Calculated properties

Formula & Symmetry & Method & Compression modulus [GPa] \\
\hline
Ni$_{3}$PdIn$_{4}$ & Im-3m & DFT (PBEsol) & 138 \\